O vacancy with Mg in place of Hf beside it near the interface of amorphous HfO2 on amorphous In2O3, 0.6 Å into the amorphous In2O3 from interface 1 / hybrid DFT (HSE06) (remark: one site in one model; a metastable level; the glass itself may hold the carrier; a nearby site is lower; a lower state of another sort isn't counted; this method missed its lab check) / (+1/0) charge transition level above the VBM of amorphous In2O3 1.12 eV